Simulation summary

r2SCAN+SOC gives a neutral vacancy on the Au sublattice in HfAuZn4 in P6/mmm (supercell of 36 atoms) a N(E) within ~0.4 eV of EF of 0.348 states/eV per atom.

MACE-MPA-0 (machine-learned potential) gives VNi2Al3(110) surface in P4/mmm (3.9 Å thick layer) a surface energy per unit area of 1.66 J m-2.

DFT-LDA predicts that Au substituting for Pd (site 1 of 2) in Pd2In in Pnma (1 in 16) (remark: doubtful: it includes the strain energy of another functional's geometry) has a substitution energy E_sub of 0.32 eV.

DFT (PBEsol) gives Pd6AgGa2 in Fmmm a bulk elastic modulus of 176 GPa.

HSE06 hybrid DFT predicts that LaNiCuGa(11-20) surface in R3m (6.3 Å thick layer) (remark: doubtful: it includes the strain energy of another functional's geometry) has a surface energy per unit area of 1.22 J m-2.

r2SCAN meta-GGA gives Sb substituting for Sn (site 3 of 3) in Sn3Ge4 in P-1 (1 in 12) (remark: doubtful) a substitution energy E_sub of 0.59 eV.

r2SCAN meta-GGA predicts that ScSbTe(001) surface in Pnma (14.5 Å thick layer) has an ionization potential of 4.72 eV.

rMS-RPBEl predicts that a neutral vacancy on the As sublattice in Sc5Pd2As in Fmmm (32 atoms per supercell, pure elements as reference) (remark: doubtful: it includes the strain energy of another functional's geometry) has a formation enthalpy of 3.87 eV.

BEEF-vdW gives Ga on the Zn site (site 5 of 5) in Mg3Zn5S5Te3 in P3m1 (1 of 15 replaced) (remark: doubtful: it includes the strain energy of another functional's geometry) a substitution energy E_sub of 1.01 eV.

r2SCAN meta-GGA predicts that the (110) surface of TaRu5Si4 in P4/mmm (4.1 Å film) has a WF of 4.74 eV.

r2SCAN meta-GGA gives a neutral vacancy on the Ag sublattice (site 3 of 4) in Ag7Al in P4/mmm (supercell of 32 atoms) (remark: doubtful) a N(E) within ~0.4 eV of EF of 0.295 states/eV per atom.

r2SCAN meta-GGA predicts that Co3Al4(10-11) surface in R-3m (10.2 Å thick layer) has a surface energy per unit area of 2.08 J m-2.

r2SCAN meta-GGA gives the (11-20) surface of Ti2SnN in P63/mmc (7.8 Å film) an average nearest-neighbor distance of 2.233 Å, a z_max − z_min of the slab's atomic positions of 6.709 Å and a smallest interatomic separation of 1.970 Å.

r2SCAN meta-GGA predicts that Nb on the vanadium site in VSe in Cmcm (1 of 16 replaced) (remark: doubtful: the moment doesn't fit the electron count, so bands are partly filled on this k-mesh) has a computed widest gap in the density of states around EF of 0.290 eV and a computed energy of the lowest unoccupied state relative to the highest occupied state of 0.000 eV.

HISS+SOC gives D019 WIr3 in P63/mmc a N(E) within ~0.4 eV of EF of 0.445 states/eV per atom.

DFT (PBEsol) gives YMnAu4(110) surface in P4/mmm (7.5 Å thick layer) a N(E) within ~0.2 eV of EF of 0.509 states/eV per atom and a largest on-site spin moment of 4.112 μB.

DFT (PBEsol) predicts that the (010) surface of TiTa2Se4 in C2/m (8.5 Å film) has a magnetization M of 0.14 μ_B/atom.

HSE06 hybrid DFT gives Ti on the Al site (6-fold site) in Bi2Al4O9 in Pbam (1 of 8 replaced) a computed widest gap in the density of states around EF of 2.663 eV, a computed energy of the lowest unoccupied state relative to the highest occupied state of 1.397 eV, a net magnetic moment of the simulation cell (spin only) of 1 μB and a largest on-site spin moment of 0.749 μB.

HISS+SOC gives Nb2V3Tl in Amm2 a computed Eg of 0.00 eV.

DFT (PBEsol) gives TiCoSn in Pnma a N(E) within ~0.4 eV of EF of 0.569 states/eV per atom, a GH of 60.12 GPa, a Young's modulus (Voigt–Reuss–Hill average) of 156.7 GPa, a Voigt-Reuss-Hill Poisson ratio ν_VRH of 0.303, a polycrystalline longitudinal sound velocity of 5.303 km/s and a S-wave velocity of the polycrystalline material of 2.818 km/s.

rev-vdW-DF2 gives Zr2Co2Sn(100) surface in Cmmm (3.9 Å thick layer) (remark: doubtful: it includes the strain energy of another functional's geometry) a surface energy per unit area of 1.94 J m-2.

DFT (PBEsol) predicts that Ta2VO6 in C2/m has a GH of 57.07 GPa, a Young's modulus (Voigt–Reuss–Hill average) of 147.6 GPa, a largest on-site spin moment of 2.203 μB, a Voigt-Reuss-Hill Poisson ratio ν_VRH of 0.293, a polycrystalline longitudinal sound velocity of 5.026 km/s and a S-wave velocity of the polycrystalline material of 2.720 km/s.

DFT (PBEsol) predicts that a neutral Rb-on-Ag antisite in Rb5AgSb2 in R-3m (32-atom cell, from the pure elements) has a formation enthalpy of 1.30 eV.

DFT (PBEsol) gives Sc2SiO5 in I41/amd a c33 of 218.9 GPa, a c44 of 93.62 GPa, a Voigt-Reuss-Hill Poisson ratio ν_VRH of 0.275, a polycrystalline longitudinal sound velocity of 9.430 km/s, a S-wave velocity of the polycrystalline material of 5.254 km/s and an elastic Debye temperature θD of 753.7 K.